{"compound": "V2MoCr", "space_group": "R-3m", "method": "r2SCAN", "field gradient Vzz (V) [×10²¹ V/m²]": 0.18, "field gradient's asymmetry (V)": 0.00, "quadrupole coupling size (V) [MHz]": 0.228, "highest NQR line (V) [MHz]": 0.049, "field gradient Vzz (Mo) [×10²¹ V/m²]": -2.65, "field gradient's asymmetry (Mo)": 0.00}
{"compound": "Rb3WF6", "space_group": "P4/mnc", "method": "r²SCAN+U", "field gradient Vzz (W) [×10²¹ V/m²]": 2.24, "field gradient's asymmetry (W)": 0.00}
{"compound": "ZrMnCoSi2", "space_group": "I-4m2", "method": "r2SCAN", "field gradient Vzz (Si) [×10²¹ V/m²]": 1.00, "field gradient's asymmetry (Si)": 0.86}
{"compound": "orthorhombic Hf₂NiB₂", "space_group": "Cmmm", "method": "r2SCAN", "field gradient Vzz (Hf) [×10²¹ V/m²]": -6.85, "field gradient's asymmetry (Hf)": 0.01, "quadrupole coupling size (Hf) [MHz]": 558, "highest NQR line (Hf) [MHz]": 120, "field gradient Vzz (Ni) [×10²¹ V/m²]": -2.68, "field gradient's asymmetry (Ni)": 0.20}